Computed values

Crystal & Space group & Functional & Formation energy [eV/atom] \\
\hline
triclinic RbIn2PuBr6 & P1, triclinic & r²SCAN+rVV10 & -1.4 \\
orthorhombic Sr2BiMnS5 & Cmc2_1, orthorhombic & r²SCAN & -1.4 \\
Sr2ScTiO6 & C2/m & r²SCAN & -3.3 \\
Ba4Cu & I4/m & r²SCAN & 0.0 \\